When HfTaMoNb2C5 [Imm2] is calculated with PW91 (remark: doubtful: the cell and its end members may not have kept one structure), the energy of mixing from HfTa2Nb2C5 and HfMo2Nb2C5 in the Imm2 structure is -2.380 meV/atom.